Relaxed structures from a DFT study of interstitial F at the Ga core of the Lomer edge dislocation in GaAs (F-43m)

They can include metastable forms and reference structures, such as a clean host or a free molecule. Learned potentials proposed many of the starting structures, and made any amorphous part.

The defect in the dipole's cell (As280FGa280, charge -3), relaxed in r2SCAN:
561
Lattice="19.9079 -20.1493 -2.0116 19.9108 20.1493 1.9971 0 0 16.0337" pbc="T T T"
Ga 19.942 -17.995 -0.009
As 18.087 -16.476 -0.005
As 22.037 -16.546 -0.008
Ga 24.447 -12.283 -0.01
Ga 20.466 -12.23 -0.006
Ga 16.556 -12.138 -0.007
Ga 12.635 -11.981 -0.005
As 26.522 -10.896 -0.012
As 22.477 -10.799 -0.007
As 10.615 -10.673 -0.004
As 14.643 -10.675 -0.005
As 18.543 -10.746 -0.007
Ga 8.608 -6.687 -0.003
Ga 12.626 -6.687 -0.005
Ga 16.527 -6.558 -0.006
Ga 20.407 -6.473 -0.007
Ga 24.42 -6.468 -0.008
Ga 28.495 -6.408 -0.01
Ga 32.552 -6.403 -0.013
As 10.617 -5.401 -0.004
As 6.714 -5.219 -0.003
As 14.521 -5.219 -0.005
As 18.388 -5.037 -0.006
As 22.356 -5.028 -0.008
As 26.395 -4.985 -0.007
As 34.655 -4.982 -0.016
As 30.522 -4.88 -0.011
Ga 8.884 -1.349 -0.004
Ga 12.353 -1.349 -0.004
Ga 5.406 -0.818 -0.002
Ga 15.832 -0.819 -0.006
Ga 1.472 -0.737 0
Ga 19.764 -0.74 -0.007
Ga 23.761 -0.703 -0.006
Ga 37.286 -0.7 -0.017
Ga 27.799 -0.635 -0.01
Ga 33.25 -0.634 -0.012
F 10.618 -0.515 -0.004
As 19.534 -19.389 1.995
Ga 18.317 -15.074 2
Ga 22.264 -15.129 1.997
As 24.35 -13.73 1.996
As 20.347 -13.644 2
As 16.483 -13.512 1.998
Ga 18.551 -9.353 1.997
Ga 22.487 -9.356 1.998
Ga 26.521 -9.409 1.993
Ga 10.616 -9.332 2
Ga 14.641 -9.333 2.001
As 8.601 -8.018 2.005
As 12.631 -8.018 2.003
As 16.591 -7.928 1.999
As 20.494 -7.897 1.997
As 24.494 -7.929 1.997
As 28.518 -7.903 1.993
Ga 10.618 -4.058 1.973
Ga 6.799 -3.87 2.012
Ga 14.437 -3.869 2.01
Ga 18.212 -3.627 2.001
Ga 22.176 -3.596 1.997
Ga 26.254 -3.529 1.998
Ga 34.793 -3.525 1.989
Ga 30.523 -3.382 1.993
As 5.08 -2.216 2.009
As 16.156 -2.216 2.006
As 20.092 -2.144 2
As 24.098 -2.118 1.999
As 36.954 -2.117 1.988
As 28.235 -2.017 1.995
As 32.811 -2.015 1.993
Ga 8.168 1.921 2.021
Ga 13.071 1.921 2.017
Ga 4.037 2.111 2.008
Ga 17.198 2.111 2.001
Ga 21.195 2.153 1.998
Ga 25.1 2.212 1.995
Ga 35.951 2.214 1.992
Ga 28.786 2.671 1.997
Ga 32.263 2.671 1.99
As 10.618 3.096 1.997
As 6.232 3.481 2.007
As 15.005 3.483 2.003
As 19.104 3.606 2.001
As 23.053 3.671 1.996
As 26.762 3.931 1.996
As 34.288 3.931 1.991
As 30.525 4.27 1.993
Ga 8.607 7.711 2.001
Ga 12.628 7.711 2.001
Ga 16.694 7.869 1.999
Ga 20.676 7.92 1.996
Ga 24.585 8.011 1.996
Ga 28.507 8.168 1.994
As 10.618 9.228 2
As 14.619 9.257 2
As 18.665 9.353 1.996
As 22.599 9.404 1.996
As 26.498 9.474 1.995
Ga 24.619 13.592 1.995
Ga 16.724 13.685 1.998
Ga 20.738 13.678 1.996
As 18.789 15.125 1.998
As 22.758 15.113 1.995
As 8.787 -2.55 2.065
As 12.448 -2.551 2.064
Ga 19.949 -17.994 3.999
As 22.043 -16.551 3.998
As 18.09 -16.477 4.003
Ga 24.447 -12.281 4
Ga 20.465 -12.228 4.003
Ga 16.556 -12.138 4.002
Ga 12.634 -11.98 4.004
As 26.522 -10.896 3.997
As 22.476 -10.798 4.003
As 10.615 -10.671 4.005
As 14.643 -10.676 4.005
As 18.542 -10.745 4.002
Ga 8.627 -6.669 4.004
Ga 12.608 -6.668 4.003
Ga 16.527 -6.56 4.005
Ga 20.407 -6.473 4.002
Ga 24.42 -6.468 4.001
Ga 28.495 -6.408 3.998
Ga 32.552 -6.403 3.996
As 10.617 -5.357 4.003
As 6.711 -5.225 4.015
As 14.523 -5.225 4.012
As 18.387 -5.038 4.006
As 22.356 -5.028 4.002
As 26.395 -4.985 4.002
As 34.656 -4.981 3.993
As 30.522 -4.88 3.997
Ga 9.401 -1.195 4.037
Ga 11.837 -1.195 4.036
Ga 5.518 -0.817 4.012
Ga 15.719 -0.817 4.008
Ga 1.51 -0.734 4.009
Ga 19.726 -0.736 4.002
Ga 23.747 -0.702 4.002
Ga 37.3 -0.699 3.992
Ga 27.794 -0.634 3.999
Ga 33.255 -0.633 3.997
As 7.725 0.535 4.013
As 13.512 0.535 4.01
As 3.655 0.708 4.01
As 17.581 0.709 4.003
As 21.607 0.761 4.003
As 25.617 0.843 3.999
As 35.434 0.847 3.997
As 29.278 1.333 4
As 31.771 1.333 3.994
Ga 10.618 4.629 4.003
Ga 6.405 4.922 4.01
Ga 14.831 4.922 4.007
Ga 18.875 5.022 4.004
Ga 22.823 5.073 4
Ga 26.671 5.301 4.001
Ga 34.379 5.302 3.995
Ga 30.526 5.569 3.998
As 8.587 6.205 4.004
As 12.649 6.206 4.004
As 16.791 6.423 4.005
As 20.795 6.506 4.001
As 24.657 6.637 4.001
As 28.514 6.835 3.999
As 32.537 6.836 3.997
Ga 10.617 10.73 4.004
Ga 14.621 10.744 4.004
Ga 18.656 10.795 4.001
Ga 22.592 10.797 4
Ga 26.502 10.816 4.001
As 16.65 12.223 4.002
As 24.553 12.223 4
As 12.623 12.25 4.004
As 20.65 12.254 4.001
Ga 22.936 16.523 4.003
Ga 18.969 16.556 4.003
As 21.055 18.007 4.004
As 19.537 -19.389 6.003
Ga 18.318 -15.074 6.008
Ga 22.267 -15.132 6.003
As 24.353 -13.734 6.002
As 20.349 -13.646 6.007
As 16.483 -13.513 6.006
Ga 18.549 -9.352 6.006
Ga 22.486 -9.355 6.006
Ga 26.521 -9.409 6.002
Ga 10.616 -9.327 6.008
Ga 14.636 -9.327 6.007
As 8.604 -8.01 6.009
As 12.628 -8.01 6.008
As 16.59 -7.927 6.01
As 20.493 -7.896 6.007
As 24.493 -7.929 6.005
As 28.518 -7.903 6.001
Ga 10.618 -4.022 6.011
Ga 6.83 -3.848 6.011
Ga 14.408 -3.848 6.009
Ga 18.198 -3.618 6.008
Ga 22.169 -3.593 6.005
Ga 26.25 -3.528 6.006
Ga 34.796 -3.524 5.998
Ga 30.523 -3.381 6.002
As 8.791 -2.509 6.013
As 12.445 -2.51 6.013
As 5.098 -2.21 6.014
As 16.138 -2.21 6.01
As 20.082 -2.14 6.007
As 24.092 -2.116 6.007
As 36.96 -2.116 5.996
As 28.232 -2.016 6.003
As 32.814 -2.014 6.001
Ga 8.182 1.923 6.016
Ga 13.056 1.923 6.013
Ga 4.048 2.111 6.014
Ga 17.187 2.11 6.007
Ga 21.189 2.154 6.006
Ga 25.097 2.213 6.003
Ga 35.955 2.215 6.001
Ga 28.786 2.67 6.005
Ga 32.263 2.67 5.998
As 10.618 3.103 6.008
As 6.239 3.474 6.011
As 14.997 3.476 6.007
As 19.097 3.602 6.007
As 23.049 3.67 6.004
As 26.761 3.93 6.005
As 34.288 3.93 5.999
As 30.525 4.27 6.002
Ga 8.608 7.711 6.009
Ga 12.627 7.711 6.009
Ga 16.694 7.871 6.008
Ga 20.677 7.921 6.005
Ga 24.585 8.011 6.006
Ga 28.508 8.169 6.003
As 10.618 9.229 6.009
As 14.619 9.257 6.009
As 18.666 9.354 6.006
As 22.599 9.406 6.006
As 26.498 9.473 6.005
Ga 24.618 13.59 6.006
Ga 16.724 13.685 6.007
Ga 20.738 13.678 6.006
As 18.79 15.124 6.007
As 22.759 15.113 6.008
Ga 19.949 -17.995 8.007
As 22.043 -16.55 8.006
As 18.091 -16.478 8.011
Ga 24.447 -12.282 8.006
Ga 20.465 -12.229 8.01
Ga 16.554 -12.136 8.009
Ga 12.633 -11.979 8.012
As 26.522 -10.896 8.005
As 22.476 -10.798 8.009
As 10.615 -10.67 8.013
As 14.641 -10.672 8.011
As 18.543 -10.746 8.009
Ga 8.627 -6.667 8.014
Ga 12.607 -6.667 8.012
Ga 16.517 -6.552 8.011
Ga 20.402 -6.47 8.01
Ga 24.418 -6.467 8.009
Ga 28.495 -6.408 8.006
Ga 32.552 -6.403 8.004
As 10.617 -5.361 8.013
As 6.721 -5.215 8.014
As 14.514 -5.215 8.012
As 18.381 -5.034 8.011
As 22.352 -5.026 8.009
As 26.393 -4.984 8.01
As 34.657 -4.981 8.001
As 30.522 -4.88 8.006
Ga 9.4 -1.222 8.013
Ga 11.838 -1.222 8.013
Ga 5.533 -0.81 8.014
Ga 15.705 -0.809 8.011
Ga 1.516 -0.732 8.017
Ga 19.719 -0.734 8.01
Ga 23.744 -0.701 8.01
Ga 37.303 -0.698 8
Ga 27.792 -0.634 8.007
Ga 33.257 -0.633 8.005
As 7.74 0.533 8.014
As 13.496 0.534 8.011
As 3.662 0.708 8.017
As 17.575 0.709 8.01
As 21.603 0.761 8.01
As 25.615 0.843 8.007
As 35.436 0.847 8.005
As 29.278 1.333 8.009
As 31.771 1.333 8.003
Ga 10.618 4.633 8.013
Ga 6.408 4.916 8.015
Ga 14.828 4.916 8.011
Ga 18.872 5.019 8.011
Ga 22.822 5.073 8.008
Ga 26.671 5.301 8.009
Ga 34.379 5.302 8.003
Ga 30.526 5.569 8.006
As 8.587 6.206 8.013
As 12.649 6.207 8.013
As 16.788 6.419 8.012
As 20.793 6.504 8.008
As 24.656 6.636 8.01
As 28.514 6.835 8.007
As 32.537 6.836 8.005
Ga 10.617 10.73 8.013
Ga 14.62 10.744 8.013
Ga 18.657 10.796 8.01
Ga 22.594 10.798 8.01
Ga 26.508 10.822 8.007
As 16.65 12.223 8.011
As 24.554 12.223 8.011
As 12.623 12.25 8.013
As 20.651 12.255 8.01
Ga 22.95 16.532 8.009
Ga 18.976 16.559 8.011
As 21.065 18.011 8.011
As 19.534 -19.389 10.011
Ga 18.317 -15.074 10.015
Ga 22.264 -15.129 10.009
As 24.35 -13.731 10.009
As 20.346 -13.644 10.014
As 16.482 -13.512 10.013
Ga 18.55 -9.353 10.013
Ga 22.486 -9.356 10.013
Ga 26.521 -9.409 10.009
Ga 10.616 -9.328 10.017
Ga 14.636 -9.327 10.016
As 8.604 -8.01 10.018
As 12.628 -8.01 10.017
As 16.59 -7.928 10.012
As 20.493 -7.897 10.012
As 24.493 -7.929 10.013
As 28.518 -7.903 10.01
Ga 10.618 -4.022 10.015
Ga 6.83 -3.848 10.017
Ga 14.408 -3.848 10.014
Ga 18.198 -3.618 10.013
Ga 22.169 -3.593 10.012
Ga 26.25 -3.528 10.013
Ga 34.796 -3.523 10.005
Ga 30.523 -3.381 10.009
As 8.791 -2.509 10.013
As 12.445 -2.51 10.013
As 5.098 -2.21 10.015
As 16.138 -2.21 10.011
As 20.082 -2.14 10.013
As 24.091 -2.116 10.014
As 36.96 -2.116 10.003
As 28.232 -2.016 10.011
As 32.814 -2.014 10.009
Ga 8.182 1.923 10.013
Ga 13.056 1.923 10.01
Ga 4.048 2.111 10.019
Ga 17.187 2.11 10.013
Ga 21.189 2.154 10.014
Ga 25.097 2.213 10.012
Ga 35.954 2.215 10.009
Ga 28.786 2.67 10.013
Ga 32.263 2.67 10.006
As 10.618 3.103 10.017
As 6.239 3.474 10.019
As 14.997 3.476 10.016
As 19.097 3.602 10.015
As 23.049 3.669 10.012
As 26.761 3.93 10.013
As 34.288 3.93 10.007
As 30.525 4.27 10.01
Ga 8.608 7.711 10.017
Ga 12.627 7.711 10.017
Ga 16.694 7.87 10.014
Ga 20.677 7.92 10.012
Ga 24.587 8.013 10.013
Ga 28.508 8.17 10.011
As 10.618 9.228 10.017
As 14.619 9.257 10.017
As 18.666 9.353 10.012
As 22.599 9.404 10.013
As 26.5 9.477 10.011
Ga 24.628 13.598 10.012
Ga 16.726 13.686 10.015
Ga 20.743 13.681 10.013
As 18.793 15.126 10.014
As 22.764 15.116 10.012
Ga 19.942 -17.995 12.015
As 18.087 -16.476 12.019
As 22.036 -16.547 12.013
Ga 24.447 -12.283 12.015
Ga 20.465 -12.229 12.019
Ga 16.556 -12.139 12.017
Ga 12.634 -11.98 12.02
As 26.522 -10.896 12.014
As 22.476 -10.799 12.018
As 10.615 -10.671 12.021
As 14.643 -10.676 12.018
As 18.543 -10.745 12.018
Ga 8.627 -6.669 12.023
Ga 12.608 -6.668 12.021
Ga 16.527 -6.56 12.017
Ga 20.407 -6.473 12.016
Ga 24.42 -6.468 12.016
Ga 28.495 -6.408 12.014
Ga 32.552 -6.403 12.012
As 10.617 -5.357 12.023
As 6.712 -5.225 12.013
As 14.523 -5.226 12.011
As 18.387 -5.038 12.015
As 22.355 -5.028 12.016
As 26.395 -4.985 12.018
As 34.656 -4.982 12.009
As 30.522 -4.88 12.014
Ga 9.401 -1.195 11.99
Ga 11.837 -1.195 11.989
Ga 5.518 -0.817 12.017
Ga 15.719 -0.817 12.014
Ga 1.51 -0.734 12.024
Ga 19.726 -0.736 12.017
Ga 23.747 -0.702 12.019
Ga 37.3 -0.699 12.008
Ga 27.794 -0.634 12.015
Ga 33.255 -0.633 12.013
As 7.725 0.535 12.016
As 13.512 0.535 12.013
As 3.655 0.708 12.023
As 17.581 0.709 12.017
As 21.607 0.761 12.018
As 25.617 0.843 12.016
As 35.433 0.847 12.013
As 29.278 1.333 12.017
As 31.771 1.333 12.011
Ga 10.618 4.629 12.023
Ga 6.405 4.922 12.02
Ga 14.831 4.922 12.016
Ga 18.875 5.022 12.017
Ga 22.824 5.074 12.015
Ga 26.672 5.302 12.016
Ga 34.379 5.302 12.011
Ga 30.526 5.569 12.014
As 8.587 6.205 12.022
As 12.649 6.206 12.022
As 16.791 6.423 12.018
As 20.795 6.505 12.016
As 24.657 6.637 12.016
As 28.514 6.836 12.014
As 32.537 6.836 12.013
Ga 10.617 10.73 12.021
Ga 14.621 10.744 12.021
Ga 18.657 10.795 12.017
Ga 22.594 10.798 12.016
Ga 26.507 10.822 12.016
As 12.624 12.25 12.021
As 16.65 12.223 12.018
As 24.554 12.222 12.013
As 20.65 12.254 12.016
Ga 22.95 16.532 12.015
Ga 18.976 16.559 12.018
As 21.065 18.011 12.017
As 19.508 -19.386 14.02
Ga 18.317 -15.075 14.024
Ga 22.265 -15.131 14.02
As 24.352 -13.733 14.019
As 20.347 -13.645 14.023
As 16.483 -13.513 14.022
Ga 18.551 -9.353 14.022
Ga 22.487 -9.356 14.022
Ga 26.521 -9.409 14.018
Ga 10.616 -9.332 14.026
Ga 14.641 -9.333 14.022
As 8.601 -8.018 14.023
As 12.631 -8.018 14.021
As 16.591 -7.928 14.023
As 20.494 -7.897 14.021
As 24.494 -7.929 14.021
As 28.518 -7.903 14.018
Ga 6.8 -3.87 14.016
Ga 14.438 -3.87 14.013
Ga 18.212 -3.628 14.019
Ga 22.176 -3.596 14.02
Ga 26.254 -3.53 14.021
Ga 34.793 -3.525 14.013
Ga 30.523 -3.382 14.018
As 8.787 -2.55 13.962
As 12.449 -2.551 13.961
As 5.081 -2.216 14.02
As 16.157 -2.216 14.016
As 20.092 -2.144 14.019
As 24.098 -2.118 14.022
As 36.954 -2.117 14.011
As 28.235 -2.017 14.019
As 32.811 -2.015 14.017
Ga 8.168 1.921 14.008
Ga 13.071 1.921 14.005
Ga 4.037 2.111 14.025
Ga 17.198 2.111 14.018
Ga 21.195 2.153 14.022
Ga 25.1 2.212 14.02
Ga 35.951 2.214 14.017
Ga 28.786 2.671 14.021
Ga 32.263 2.671 14.014
As 10.618 3.096 14.029
As 6.232 3.481 14.023
As 15.005 3.483 14.02
As 19.103 3.606 14.021
As 23.053 3.671 14.019
As 26.762 3.931 14.021
As 34.287 3.931 14.015
As 30.525 4.27 14.018
Ga 8.607 7.711 14.025
Ga 12.628 7.711 14.025
Ga 16.694 7.869 14.023
Ga 20.677 7.92 14.021
Ga 24.585 8.011 14.021
Ga 28.508 8.169 14.019
As 10.618 9.228 14.026
As 14.619 9.257 14.025
As 18.666 9.353 14.021
As 22.599 9.405 14.021
As 26.498 9.473 14.018
Ga 24.619 13.59 14.017
Ga 16.724 13.685 14.022
Ga 20.738 13.678 14.02
As 18.79 15.124 14.021
As 22.759 15.113 14.016
Ga 10.618 -4.059 14.053
As 7.551 0.605 16.031
As 13.687 0.604 16.028
As 3.584 0.725 16.033
As 17.653 0.726 16.027
As 21.633 0.765 16.027
As 25.627 0.844 16.024
As 35.424 0.848 16.022
As 29.279 1.334 16.026
As 31.77 1.334 16.019
Ga 10.618 4.63 16.03
Ga 6.407 4.918 16.031
Ga 14.828 4.919 16.028
Ga 18.874 5.02 16.027
Ga 22.823 5.073 16.024
Ga 26.671 5.301 16.025
Ga 34.379 5.301 16.02
Ga 30.526 5.569 16.023
As 8.587 6.205 16.03
As 12.648 6.206 16.029
As 16.789 6.42 16.028
As 20.794 6.504 16.025
As 24.657 6.637 16.025
As 28.514 6.835 16.023
As 32.537 6.836 16.022
Ga 10.617 10.73 16.029
Ga 14.621 10.744 16.029
Ga 18.656 10.795 16.025
Ga 22.592 10.797 16.026
Ga 26.502 10.816 16.022
As 12.623 12.25 16.029
As 16.65 12.223 16.027
As 24.553 12.223 16.024
As 20.65 12.254 16.025
Ga 22.936 16.523 16.021
Ga 18.969 16.556 16.026
As 21.055 18.007 16.024
